Computed values

Within HSE06 hybrid DFT, Ti substituting for Mo (next to 7 Mo, 6 Nb and 1 V) in NbVMo3 (C2/c) (1 in 18) (remark: doubtful: it includes the strain energy of another functional's geometry) is found to have a substitution energy of 0.25 eV.

Within WC, Mg<sub>2</sub>LaPt<sub>2</sub> (Fmmm) is found to have a calculated electronic band gap of 0.00 eV.